DFT results

periclase (MgO), gallium–titanium complex (Ga_Mg–Ti_Mg), charge 0, spin 1/2, about C2v symmetry, nucleus: O with 5 Mg at 2.09 to 2.13 Å and 1 Ti at 2.34 Å, 2.34 Å from the atom with the most spin, mean of 2 alike by PBEsol on HSE06 geometries (remark: this charge is never the stable one) -> isotropic ¹⁷O hyperfine coupling a 0.80 MHz, axial ¹⁷O hyperfine coupling b (A∥ = a + 2b) -0.70 MHz, quadrupole coupling eQVzz/h of ¹⁷O -0.89 MHz, net spin on the atom (in its Voronoi cell) 0.006 electrons
reaction Si₂H₆* + Cl* → SiH₃SiH₂* + HCl* on Si-terminated TaSi₂(101̄2) precovered with 9.2 Cl per nm², simulation cell of 1.53 nm² in the surface plane by RPBE//rev-vdW-DF2 (remark: the surface itself rearranges; the layer rearranges into a higher form than its reference, and a lower one may exist; the layer has a lower arrangement that the search missed; the barrier may be too high, as the path starts above the reactants' lowest state; may include a further rebuilding of the surface; the layer is metastable) -> reverse activation barrier from the separately adsorbed products 2.72 eV
the reaction Ta((CH3)3CN)(N(CH3)2)2N* + H* → Ta((CH3)3CN)(N(CH3)2)N* + HN(CH3)2* on N-terminated ε-TaN(10-11) by harmonic transition-state theory on r²SCAN+rVV10//rev-vdW-DF2 (remark: the same calculation in rev-vdW-DF2 missed its lab check on barriers) -> log10 of the forward rate constant in s⁻¹ (200 °C, per site at unit coverages) -7.6, log10 of the forward rate constant in s⁻¹ (300 °C, per site at unit coverages) -4.2, log10 of the forward rate constant in s⁻¹ (400 °C, per site at unit coverages) -1.8, log10 of the backward rate constant in s⁻¹ (300 °C, per site at unit coverages) -3.7
glassy MgSiO₃, one N2 molecule, lowest-energy site in one cell, centered 2.3 Å from the nearest atom of the pristine glass, shortest contact N–Mg 2.39 Å by PBE0-D3(BJ) on r²SCAN+rVV10 geometries (remark: not checked against measurements; a learned potential made the glass; bonds of the glass change) -> solution energy (from the free gas, negative if bound) 0.28 eV